Computed values

LiSbTe2 [R-3m] by DFT-PBEsol → shear modulus (VRH average) 22.04 GPa, isotropic Young's modulus in the Voigt–Reuss–Hill (VRH) scheme 54.80 GPa, elastic stiffness coefficient c11 72.42 GPa, elastic stiffness coefficient c12 19.79 GPa, elastic stiffness coefficient c13 22.22 GPa
calcium yttrium indium sulfide (CaY2InS) [P4/mmm] by SevenNet-0 (machine-learned potential) → shear modulus (VRH average) 21.99 GPa, isotropic Young's modulus in the Voigt–Reuss–Hill (VRH) scheme 59.67 GPa, elastic stiffness coefficient c11 148.9 GPa, elastic stiffness coefficient c12 45.03 GPa, elastic stiffness coefficient c13 31.84 GPa, elastic stiffness coefficient c33 116.2 GPa
MgYCu2 intermetallic [Fm-3m] by PET-OMAD-S (machine-learned potential) → shear modulus (VRH average) 25.12 GPa, isotropic Young's modulus in the Voigt–Reuss–Hill (VRH) scheme 67.63 GPa, elastic stiffness coefficient c11 102.0 GPa, elastic stiffness coefficient c12 58.86 GPa, elastic stiffness coefficient c44 27.83 GPa, Poisson's ratio from the Hill-averaged bulk and shear moduli 0.346
Ga2TeSe [P-6m2] by rVV10 → shear modulus (VRH average) 16.77 GPa, isotropic Young's modulus in the Voigt–Reuss–Hill (VRH) scheme 42.23 GPa, elastic stiffness coefficient c11 74.30 GPa, elastic stiffness coefficient c12 22.06 GPa, elastic stiffness coefficient c13 13.09 GPa, elastic stiffness coefficient c33 36.48 GPa
Na2YAuI5Br [P1] by PET-OMat-S (machine-learned potential) → shear modulus (VRH average) 3.51 GPa, isotropic Young's modulus in the Voigt–Reuss–Hill (VRH) scheme 9.47 GPa, Poisson's ratio from the Hill-averaged bulk and shear moduli 0.350, longitudinal sound velocity v_l (polycrystalline) 1.858 km/s, transverse sound velocity v_t of the polycrystalline aggregate 0.892 km/s, elastic-constant Debye temperature T_D 87.73 K
titanium selenide (Ti4Se5) [I4/m] by GFN1-xTB (tight binding) → shear modulus (VRH average) 14.61 GPa, isotropic Young's modulus in the Voigt–Reuss–Hill (VRH) scheme 40.71 GPa, elastic stiffness coefficient c11 99.00 GPa, elastic stiffness coefficient c12 55.23 GPa, elastic stiffness coefficient c13 32.79 GPa, elastic stiffness coefficient c33 135.6 GPa
indium gallium aluminum nitride (In3Ga2AlN6) [P3m1] by GFN1-xTB (tight binding) → shear modulus (VRH average) 35.69 GPa, isotropic Young's modulus in the Voigt–Reuss–Hill (VRH) scheme 94.12 GPa, elastic stiffness coefficient c11 134.3 GPa, elastic stiffness coefficient c12 59.81 GPa, elastic stiffness coefficient c13 57.14 GPa, elastic stiffness coefficient c33 164.9 GPa
L12 TiZn3 by PET-OMAD-S (machine-learned potential) → shear modulus (VRH average) 49.04 GPa, isotropic Young's modulus in the Voigt–Reuss–Hill (VRH) scheme 125.0 GPa, elastic stiffness coefficient c11 126.3 GPa, elastic stiffness coefficient c12 75.54 GPa, elastic stiffness coefficient c44 76.04 GPa, highest phonon frequency at q = 0 for the cell used in the calculation 252.3 cm^-1
Ti3CuN2 [P63/mmc] by PET-MAD-S 1.6 (machine-learned potential) → shear modulus (VRH average) 85.22 GPa, isotropic Young's modulus in the Voigt–Reuss–Hill (VRH) scheme 221.8 GPa, elastic stiffness coefficient c11 341.6 GPa, elastic stiffness coefficient c12 116.1 GPa, elastic stiffness coefficient c13 123.9 GPa, elastic stiffness coefficient c33 273.9 GPa
rhombohedral BaTiO3, 8 GPa by PET-OMAD-S (machine-learned potential) → shear modulus (VRH average) 89.00 GPa, isotropic Young's modulus in the Voigt–Reuss–Hill (VRH) scheme 225.7 GPa, elastic stiffness coefficient c11 328.1 GPa, elastic stiffness coefficient c12 104.2 GPa, elastic stiffness coefficient c13 70.07 GPa, elastic stiffness coefficient c33 316.3 GPa [observed: BaTiO3 (P4mm) at ambient pressure: Young's modulus = 105 GPa (ceramic, poled, typical value); BaTiO3 (tetragonal, P4mm) at ambient pressure: shear modulus = 67 GPa (polycrystal, 293 K, isotropic average from single-crystal data)]
Sc2RuIr intermetallic [P4/mmm] by PET-OMAD-S (machine-learned potential) → shear modulus (VRH average) 71.97 GPa, isotropic Young's modulus in the Voigt–Reuss–Hill (VRH) scheme 186.7 GPa, highest phonon frequency at q = 0 for the cell used in the calculation 288.6 cm^-1, energy relative to the composition-weighted average of ScIr and ScRu in their Pm-3m forms -39.55 meV per atom, Poisson's ratio from the Hill-averaged bulk and shear moduli 0.297, longitudinal sound velocity v_l (polycrystalline) 5.005 km/s
Pt2AgCu intermetallic [P4mm] by EAM (force field) → shear modulus (VRH average) 56.75 GPa, isotropic Young's modulus in the Voigt–Reuss–Hill (VRH) scheme 153.3 GPa, elastic stiffness coefficient c11 280.2 GPa, elastic stiffness coefficient c12 120.3 GPa, elastic stiffness coefficient c13 144.7 GPa, elastic stiffness coefficient c33 187.0 GPa
Zr4Au intermetallic [I4/mmm] by EAM (force field) → shear modulus (VRH average) 25.41 GPa, isotropic Young's modulus in the Voigt–Reuss–Hill (VRH) scheme 70.36 GPa, elastic stiffness coefficient c11 148.0 GPa, elastic stiffness coefficient c12 61.04 GPa, elastic stiffness coefficient c13 94.32 GPa, elastic stiffness coefficient c33 119.4 GPa
RuPtCoNi5 [P4/mmm] by SevenNet-0 (machine-learned potential) → shear modulus (VRH average) 64.42 GPa, isotropic Young's modulus in the Voigt–Reuss–Hill (VRH) scheme 176.3 GPa, elastic stiffness coefficient c11 264.8 GPa, elastic stiffness coefficient c12 208.7 GPa, elastic stiffness coefficient c13 197.7 GPa, elastic stiffness coefficient c33 270.2 GPa
potassium aluminum thallium telluride (K2AlTlTe4) [I-42m] by PET-OMAD-S+D3(BJ) (machine-learned potential) → shear modulus (VRH average) 15.15 GPa, isotropic Young's modulus in the Voigt–Reuss–Hill (VRH) scheme 37.82 GPa, highest phonon frequency at q = 0 for the cell used in the calculation 290.6 cm^-1, energy relative to the composition-weighted average of KTlTe2 and KAlTe2 in their I4/mcm forms 8.579 meV per atom, Poisson's ratio from the Hill-averaged bulk and shear moduli 0.248, longitudinal sound velocity v_l (polycrystalline) 2.821 km/s
CaTi2O5 [C2] by rigid-ion Morse (force field) → shear modulus (VRH average) 61.03 GPa, isotropic Young's modulus in the Voigt–Reuss–Hill (VRH) scheme 158.5 GPa, Poisson's ratio from the Hill-averaged bulk and shear moduli 0.299, longitudinal sound velocity v_l (polycrystalline) 7.667 km/s, transverse sound velocity v_t of the polycrystalline aggregate 4.106 km/s, elastic-constant Debye temperature T_D 590.2 K
AgScTe2 [P-4m2] by DFT-PBEsol → shear modulus (VRH average) 5.74 GPa, isotropic Young's modulus in the Voigt–Reuss–Hill (VRH) scheme 16.53 GPa, elastic stiffness coefficient c11 59.46 GPa, elastic stiffness coefficient c12 38.69 GPa, elastic stiffness coefficient c13 41.26 GPa
Al2SeSH2 [P1] by BEEF-vdW → shear modulus (VRH average) 9.97 GPa, isotropic Young's modulus in the Voigt–Reuss–Hill (VRH) scheme 24.82 GPa, highest phonon frequency at q = 0 for the cell used in the calculation 4422 cm^-1, Poisson's ratio from the Hill-averaged bulk and shear moduli 0.245
NaAlP2Se6 [C2] by PET-MAD-S 1.6+D3(BJ) (machine-learned potential) → shear modulus (VRH average) 15.69 GPa, isotropic Young's modulus in the Voigt–Reuss–Hill (VRH) scheme 39.47 GPa, Poisson's ratio from the Hill-averaged bulk and shear moduli 0.258
lanthanum lutetium aluminum oxide (La2LuAlO6) [P21/c] by MACE-MPA-0+D3(BJ) (machine-learned potential) → shear modulus (VRH average) 84.81 GPa, isotropic Young's modulus in the Voigt–Reuss–Hill (VRH) scheme 219.2 GPa, Poisson's ratio from the Hill-averaged bulk and shear moduli 0.292, longitudinal sound velocity v_l (polycrystalline) 6.168 km/s, transverse sound velocity v_t of the polycrystalline aggregate 3.341 km/s, elastic-constant Debye temperature T_D 477.2 K
Au2TeS [Cmc21] by PET-OMAD-S (machine-learned potential) → shear modulus (VRH average) 10.05 GPa, isotropic Young's modulus in the Voigt–Reuss–Hill (VRH) scheme 27.26 GPa, Poisson's ratio from the Hill-averaged bulk and shear moduli 0.355, longitudinal sound velocity v_l (polycrystalline) 2.155 km/s, transverse sound velocity v_t of the polycrystalline aggregate 1.020 km/s, elastic-constant Debye temperature T_D 118.8 K
TaW7 intermetallic [P4/mmm] by EAM (force field) → shear modulus (VRH average) 144.9 GPa, isotropic Young's modulus in the Voigt–Reuss–Hill (VRH) scheme 373.5 GPa, elastic stiffness coefficient c11 491.6 GPa, elastic stiffness coefficient c12 190.4 GPa, elastic stiffness coefficient c13 202.9 GPa, elastic stiffness coefficient c33 473.4 GPa
Sb2ZrO5 [Cmc21] by DFT-PBEsol → shear modulus (VRH average) 34.96 GPa, isotropic Young's modulus in the Voigt–Reuss–Hill (VRH) scheme 82.39 GPa, Poisson's ratio from the Hill-averaged bulk and shear moduli 0.178, longitudinal sound velocity v_l (polycrystalline) 3.867 km/s, transverse sound velocity v_t of the polycrystalline aggregate 2.420 km/s
Ba2SrLa3N3O3 [Cm] by MACE-MPA-0+D3(BJ) (machine-learned potential) → shear modulus (VRH average) 47.88 GPa, isotropic Young's modulus in the Voigt–Reuss–Hill (VRH) scheme 122.8 GPa, highest phonon frequency at q = 0 for the cell used in the calculation 430.3 cm^-1, energy relative to the composition-weighted average of BaLaNO and SrLaNO in their R3m forms 3.782 meV per atom, Poisson's ratio from the Hill-averaged bulk and shear moduli 0.282, longitudinal sound velocity v_l (polycrystalline) 4.990 km/s